First-principles data

PtAgBi2 [P-3m1, trigonal], (11-20) face, film thickness 8.9 Å
functional: DFT (LDA)
E_vac − EF: 4.6 eV

Ca2MgRh2 [C2/m, monoclinic]
functional: DFT-r2SCAN
bulk modulus B: 68 GPa

La2NiAl4Ge2 [I4/mmm, tetragonal], (101) face, film thickness 16.6 Å
functional: DFT (LDA)
E_vac − EF: 3.7 eV

HfV3Ga2N2 [P3m1], neutral V-on-Hf antisite, 32-atom cell
functional: HSE12s
D(E) averaged from about 0.4 eV below to about 0.4 eV above EF: 0.488 states/eV per atom

MnGa2O4 [C2/m], (010) surface, 4.5 Å film
functional: DFT-PBEsol
remark: not the ground state
total magnetic moment per atom: 0.7 μB/atom

La3FeAu [C2/m, monoclinic], (010) face, film thickness 5.7 Å
functional: WC
total magnetic moment per atom: 0.0 μB/atom

In4Al3P2As5 [Cm, monoclinic], neutral Al vacancy (V_Al) (next to 1 As and 3 P), 56-site supercell, all Δμ = 0 relative to the elemental phases
functional: DFT-PBEsol
formation energy: 3.3 eV

Hf3VAl2C2 [P3m1, trigonal], (11-20) face, film thickness 7.9 Å
functional: DFT-r2SCAN
remark: doubtful
total magnetic moment per atom: 0.1 μB/atom

NbVC [P3m1, trigonal], P incorporated on the C sublattice (P_C) (next to 6 V), on 1 of 12 sublattice sites
functional: DFT-r2SCAN
unit-cell parameter a: 3.055 angstrom
c-axis lattice parameter: 14.23 angstrom
average distance from the dopant site to its 6 nearest neighbors: 2.221 angstrom
volumetric strain based on volume per atom: 2.099 %

rock-salt magnesium oxide, Ga incorporated on the Mg sublattice (Ga_Mg), Ga doping level: 3.7%
functional: MS-PBEl
remark: doubtful
total spin moment ms of the cell: 0.999 μ_B
maximum local spin moment: 0.393 μ_B

CuMnSnSe4 [Imma, orthorhombic], neutral Sn-on-Mn antisite (Sn_Mn), 28-site supercell, all Δμ = 0 relative to the elemental phases
functional: AM05
remark: doubtful: it includes the strain energy of another functional's geometry
formation energy: 0.3 eV

MgHf2O5 [Cmcm, orthorhombic], (001) face, film thickness 10.4 Å
functional: HSE06@PBE
E_vac − E_VBM: 6.7 eV

Ir6CoNi [C2/m], neutral Ir vacancy (next to 1 Co, 8 Ir and 3 Ni), 32-atom cell
functional: r²SCAN+rVV10
D(E) averaged from about 0.4 eV below to about 0.4 eV above EF: 0.987 states/eV per atom
spin polarization near the Fermi level: -12.87 %
total spin moment ms of the cell: 14.46 μ_B
maximum local spin moment: 2.058 μ_B

RhTeBr [C2/m, monoclinic]
functional: r²SCAN+D3(BJ)-ATM
E_f: -0.6 eV per atom

Sc4RuIr3 [I4/mmm, tetragonal], neutral Ru vacancy (V_Ru), 32 atoms per supercell
functional: r²SCAN+D3(BJ)-ATM+SOC
D(E) averaged from about 0.4 eV below to about 0.4 eV above EF: 0.315 states/eV per atom

In3GaN2As2 [Amm2], Cd substituting for Ga, 1 in 4
functional: r²SCAN+SOC
D(E) averaged from about 0.4 eV below to about 0.4 eV above EF: 0.181 states/eV per atom

RbCoBiCl6 [P312, trigonal], (11-20) face, film thickness 10.0 Å
functional: DFT (LDA)
remark: doubtful: it includes the strain energy of another functional's geometry
specific surface energy: 0.3 J m⁻²

Cs2AgNbS4 [Fddd, orthorhombic]
functional: DFT-PBEsol
E_f: -1.1 eV per atom

Rh2NiZn3 [P-3m1, trigonal], (10-10) face, film thickness 7.2 Å
functional: HSE12s
remark: doubtful: it includes the strain energy of another functional's geometry
specific surface energy: 2.0 J m⁻²

CaAg4P2 [P4_2/mnm, tetragonal]
functional: DFT-HSE06
remark: doubtful: it includes the strain energy of another functional's geometry
E_f: -0.3 eV per atom

KAg2AlF6 [R-3], Hg substituting for Al, 1 in 4
functional: r²SCAN+rVV10
total spin moment ms of the cell: 1 μ_B
maximum local spin moment: 0.167 μ_B

Cr8Ru [I4/mmm], (110) surface, 18.1 Å film
functional: HSE12
D(E) averaged from about 0.2 eV below to about 0.2 eV above EF: 0.516 states/eV per atom

GaAlIn3BP6 [Cm, monoclinic]
functional: PET-MAD-S 1.6+D3(BJ) (machine-learned potential)
bulk modulus B: 81 GPa

LaRuZn [P-62m, hexagonal]
functional: DFT-r2SCAN
D(E) averaged from about 0.2 eV below to about 0.2 eV above EF: 0.604 states/eV per atom

LaPdAuGe2 [P4/nmm, tetragonal], (100) face, film thickness 8.8 Å
functional: r²SCAN+SOC
D(E) averaged from about 0.2 eV below to about 0.2 eV above EF: 0.608 states/eV per atom

In3Al3PAs5 [Pm, monoclinic], Si incorporated on the As sublattice (Si_As) (site 3 of 5), on 1 of 10 sublattice sites
functional: r²SCAN+rVV10
remark: doubtful: the moment doesn't fit the electron count, so bands are partly filled on this k-mesh
total spin moment ms of the cell: 0.555 μ_B
maximum local spin moment: 0.120 μ_B

potassium nitrite [P2_1/c, monoclinic], (010) face, film thickness 14.3 Å
functional: DFT-PBEsol
CBM depth below vacuum: 2.9 eV

ScZrZn2 [P4/mmm]
functional: DFT-HSE06
D(E) averaged from about 0.2 eV below to about 0.2 eV above EF: 0.560 states/eV per atom
Fermi-surface average of vF: 3.617 10⁵ m/s

CsB3H3 [Fm-3m], Al substituting for B, 1 in 24
functional: DFT-HSE06
computed largest Eg near the Fermi energy: 4.510 eV
computed energy gap between occupied and unoccupied states: 4.510 eV

La3Al3Si [Imm2], (010) surface, 6.6 Å film
functional: HSE12+SOC
D(E) averaged from about 0.2 eV below to about 0.2 eV above EF: 0.580 states/eV per atom

SrPdAl3 [I4mm, tetragonal], (100) face, film thickness 13.0 Å
functional: mBEEF
remark: doubtful
D(E) averaged from about 0.2 eV below to about 0.2 eV above EF: 0.474 states/eV per atom

CsGaSe2 [C2/c, monoclinic], (100) face, film thickness 10.5 Å
functional: r²SCAN+SOC
remark: doubtful: it includes the strain energy of another functional's geometry
specific surface energy: 0.2 J m⁻²